Computed values

When a neutral Se monovacancy (6-fold site) in monoclinic LiAsSe2 [C2/m] (supercell size: 32 atoms, reference: pure elements) is calculated with GGA-PBEsol, the defect formation energy is 1.12 eV.
When a neutral interstitial B atom in hexagonal tungsten molybdenum nitride (W2MoN3) [P-6m2] (supercell size: 24 atoms, reference: pure elements) is calculated with LDA, the defect formation energy is 2.28 eV.
We ran RPBE on a neutral Si vacancy in Ge3Si3N8 [P-6] (28-atom cell, from the pure elements) (remark: doubtful: it includes the strain energy of another functional's geometry) and found that its defect formation energy is 10.59 eV.
When a neutral Ba vacancy in Ba2NbTiO6 [P4/mmm] (30-atom cell, from the pure elements) is calculated with GGA-PBEsol, the defect formation energy is 4.00 eV.